1. C$_{16}$H$_{20}$Mo$_{6}$N$_{6}$O$_{22}$Zn (space group No. 2): r²SCAN+rVV10 shear modulus μ 16.5 GPa, E-modulus 42.6 GPa, Poisson coefficient 0.29, ρ$_{calc}$ 2.94 g/cm³, bulk modulus under hydrostatic loading 26.9 GPa, universal anisotropy index A^U 2.6
2. Sr2Ir3ZnGe4 (space group P-4m2): r2SCAN shear modulus μ 29.2 GPa, E-modulus 80.8 GPa, Poisson coefficient 0.38, ρ$_{calc}$ 9.61 g/cm³, bulk modulus under hydrostatic loading 116 GPa, universal anisotropy index A^U 0.61
3. ThGa$_{2}$ (space group No. 141): r2SCAN shear modulus μ 70.6 GPa, E-modulus 172 GPa, Poisson coefficient 0.22, ρ$_{calc}$ 9.27 g/cm³, bulk modulus under hydrostatic loading 102 GPa, universal anisotropy index A^U 0.32
4. HoCoC (space group No. 131): r2SCAN shear modulus μ 68.9 GPa, E-modulus 178 GPa, Poisson coefficient 0.29, ρ$_{calc}$ 8.74 g/cm³, bulk modulus under hydrostatic loading 139 GPa, universal anisotropy index A^U 1.4
5. Mg$_{2}$RuB$_{6}$ (space group No. 55): r2SCAN shear modulus μ 136 GPa, E-modulus 332 GPa, Poisson coefficient 0.22, ρ$_{calc}$ 4.24 g/cm³, bulk modulus under hydrostatic loading 195 GPa, universal anisotropy index A^U 0.22
6. MgNiFe4O8 (space group C2/m, No. 12): r²SCAN+U shear modulus μ 79.3 GPa, E-modulus 209 GPa, Poisson coefficient 0.32, ρ$_{calc}$ 4.93 g/cm³, bulk modulus under hydrostatic loading 191 GPa, universal anisotropy index A^U 0.24
7. Ba$_{2}$Cu$_{5}$Al$_{5}$ (space group No. 38): r2SCAN shear modulus μ 41.3 GPa, E-modulus 104 GPa, Poisson coefficient 0.25, ρ$_{calc}$ 5.27 g/cm³, bulk modulus under hydrostatic loading 70.1 GPa, universal anisotropy index A^U 0.40
8. V3Fe3C (space group Fd-3m): r2SCAN shear modulus μ 111 GPa, E-modulus 280 GPa, Poisson coefficient 0.26, ρ$_{calc}$ 6.90 g/cm³, bulk modulus under hydrostatic loading 193 GPa, universal anisotropy index A^U 0.04
9. Ta$_{6}$WMo$_{5}$ (space group No. 71): r2SCAN shear modulus μ 78.4 GPa, E-modulus 212 GPa, Poisson coefficient 0.35, ρ$_{calc}$ 14.6 g/cm³, bulk modulus under hydrostatic loading 244 GPa, universal anisotropy index A^U 0.40
10. MgAlF$_{5}$ (space group No. 15): r2SCAN shear modulus μ 45.7 GPa, E-modulus 118 GPa, Poisson coefficient 0.29, ρ$_{calc}$ 3.17 g/cm³, bulk modulus under hydrostatic loading 93.6 GPa, universal anisotropy index A^U 3.2
11. Ca$_{3}$Pt$_{2}$Ge$_{4}$ (space group No. 12): r2SCAN shear modulus μ 35.8 GPa, E-modulus 92.0 GPa, Poisson coefficient 0.28, ρ$_{calc}$ 7.00 g/cm³, bulk modulus under hydrostatic loading 68.9 GPa, universal anisotropy index A^U 0.44
12. Ca$_{6}$Sn$_{2}$NF (space group No. 225): r2SCAN shear modulus μ 42.8 GPa, E-modulus 100 GPa, Poisson coefficient 0.17, ρ$_{calc}$ 3.63 g/cm³, bulk modulus under hydrostatic loading 50.5 GPa, universal anisotropy index A^U 0.04
13. YbAgSn (space group No. 187): r2SCAN shear modulus μ 37.6 GPa, E-modulus 93.8 GPa, Poisson coefficient 0.25, ρ$_{calc}$ 9.30 g/cm³, bulk modulus under hydrostatic loading 58.8 GPa, universal anisotropy index A^U 0.21
14. Ba2AgBiO6 (space group C2/m): r2SCAN shear modulus μ 26.7 GPa, E-modulus 72.0 GPa, Poisson coefficient 0.35, ρ$_{calc}$ 7.27 g/cm³, bulk modulus under hydrostatic loading 56.2 GPa, universal anisotropy index A^U 4.5
15. Ti$_{5}$Co$_{4}$Rh (space group No. 123): r2SCAN shear modulus μ 84.0 GPa, E-modulus 216 GPa, Poisson coefficient 0.29, ρ$_{calc}$ 7.04 g/cm³, bulk modulus under hydrostatic loading 169 GPa, universal anisotropy index A^U 0.01
16. BaNiSn$_{2}$Ge (space group No. 107): r2SCAN shear modulus μ 40.1 GPa, E-modulus 100 GPa, Poisson coefficient 0.25, ρ$_{calc}$ 7.09 g/cm³, bulk modulus under hydrostatic loading 66.8 GPa, universal anisotropy index A^U 0.02
17. Y4SbSe2 (space group Cmcm): r²SCAN+rVV10 shear modulus μ 29.0 GPa, E-modulus 77.0 GPa, Poisson coefficient 0.33, ρ$_{calc}$ 5.70 g/cm³, bulk modulus under hydrostatic loading 75.3 GPa, universal anisotropy index A^U 1.3
18. AgNb$_{3}$S$_{6}$ (space group No. 193): r2SCAN shear modulus μ 27.7 GPa, E-modulus 72.5 GPa, Poisson coefficient 0.31, ρ$_{calc}$ 4.83 g/cm³, bulk modulus under hydrostatic loading 52.6 GPa, universal anisotropy index A^U 4.8
19. MnRh$_{5}$Al$_{4}$ (space group No. 123): r2SCAN shear modulus μ 115 GPa, E-modulus 290 GPa, Poisson coefficient 0.26, ρ$_{calc}$ 8.40 g/cm³, bulk modulus under hydrostatic loading 205 GPa, universal anisotropy index A^U 0.01
20. Y$_{2}$Rh$_{4}$InGe$_{3}$ (space group No. 115): r2SCAN shear modulus μ 32.1 GPa, E-modulus 89.6 GPa, Poisson coefficient 0.40, ρ$_{calc}$ 8.40 g/cm³, bulk modulus under hydrostatic loading 144 GPa, universal anisotropy index A^U 1.2
21. Sc$_{5}$IrIn$_{4}$ (space group No. 123): r2SCAN shear modulus μ 46.3 GPa, E-modulus 117 GPa, Poisson coefficient 0.26, ρ$_{calc}$ 6.87 g/cm³, bulk modulus under hydrostatic loading 80.7 GPa, universal anisotropy index A^U 0.55
22. CaNiSi (space group No. 129): r2SCAN shear modulus μ 42.5 GPa, E-modulus 105 GPa, Poisson coefficient 0.24, ρ$_{calc}$ 3.82 g/cm³, bulk modulus under hydrostatic loading 65.9 GPa, universal anisotropy index A^U 0.46
23. V$_{6}$InSn (space group No. 200): r2SCAN shear modulus μ 63.5 GPa, E-modulus 160 GPa, Poisson coefficient 0.26, ρ$_{calc}$ 7.01 g/cm³, bulk modulus under hydrostatic loading 113 GPa, universal anisotropy index A^U 0.23
24. Ti2VMo2 (space group R-3m): r2SCAN shear modulus μ 48.9 GPa, E-modulus 134 GPa, Poisson coefficient 0.37, ρ$_{calc}$ 7.30 g/cm³, bulk modulus under hydrostatic loading 170 GPa, universal anisotropy index A^U 1.1